- spinel Co2NiS4, under biaxial strain of -3% in the (001) plane, other dimensions fixed: PET-MAD-S 1.6 (machine-learned potential) energy relative to the unstrained cell 26.39 meV/atom, mean in-plane stress, positive in tension -10.60 GPa
- trigonal Cd4OTe3 (space group P3m1): HSE12 volume 30.1 Å³/atom
- tetragonal CdTl2GeS4 (space group I-42m): HSEsol calculated band gap 1.48 eV
- RuCo6Ag3 (space group P3m1): optPBE-vdW (remark: doubtful: it includes the strain energy of another functional's geometry) formation energy 0.25 eV/atom
- Sn3Si (space group Imm2): SevenNet-l3i5+D3(BJ) (machine-learned potential) volume 30.6 Å³/atom
- tetragonal Ga2CaSb (space group P4/mmm): r²SCAN+SOC formation energy -0.38 eV/atom
- MgPd2Ag (space group P4/mmm): HSE calculated band gap 0.00 eV
- LaCe2In2 (space group Imm2), -1.6% uniaxial strain along [100]: PET-OMat-S (machine-learned potential) volume 30.3 Å³/atom
- orthorhombic Li12As2BiP (space group Imm2), -3.6% axial strain along [010] at fixed cross-section: r²SCAN mean electron effective mass 0.29 m_e
- trigonal SnAl2Rh2 (space group P-3m1), lattice fixed to that of Rh2In2Sn: vdW-DF3-opt1 density of states within about 0.2 eV of the Fermi level 0.495 states/eV per atom
- tetragonal Ge7Si (space group P-4m2), (001) in-plane biaxial strain of -0.8%: r²SCAN lattice constant a 3.962 Å, lattice constant c 11.31 Å, density 5.020 g/cm³, mean distance to the nearest neighbour 2.428 Å, shortest distance from Si to its first shell of neighbours 2.407 Å, longest distance from Si to its first shell of neighbours 2.407 Å
- C16H4Cl4N4 (space group P-1): evGW0@r²SCAN calculated band gap 3.33 eV